Calculations on a film of Ag(001) on 4H-structured SiC(11−20) with r2SCAN+rVV10 yield a spacing of 2.02 Å. With r2SCAN with HSE06 band edges, we obtain for largely disordered Al3Nb on amorphous ZrO2 with 7 O/nm² between them (remark: a learned potential made the glass; doubtful) a hole barrier of 4.252 eV.